LDA run on Nb6Ti7Li2O30 (P3), -1.5% uniaxial strain along [1-100] finished: calculated bandgap = 2.41 eV
GLLB-SC run on 6H-SiC (P63mc), +5.4% shear strain between [11-20] and [1-100] finished: calculated bandgap = 2.71 eV [measured: unstrained SiC (6H, P63mc): band gap = 2.9 eV (298 K)]
PBEsol run on NiPdAuZn3 (I4/mmm), +1.5% biaxial strain in the (110) plane finished: calculated bandgap = 0.00 eV
RS-DDH run on BiLu3O6 (R-3) finished: calculated bandgap = 4.26 eV
HISS+SOC run on AlNiLa (C2/m), +1.12% shear strain between [010] and [100] finished: calculated bandgap = 0.00 eV [measured: unstrained AlNiLa (phase not stated): band gap = 0 eV (a metal, no gap)]
HSEsol run on Mo3S4 (R-3), at 9 GPa finished: calculated bandgap = 0.00 eV [measured: Mo3S4 (Mo6PbS8 type, R-3) at ambient pressure: band gap = 0 eV (a metal, no gap)]
sX-LDA run on SnAg4SiS2Te4 (Cm), +3.6% uniaxial strain along [010], other dimensions held finished: calculated bandgap = 0.57 eV
HSE06 run on Pb2Li2YCa (P-3m1) finished: calculated bandgap = 0.00 eV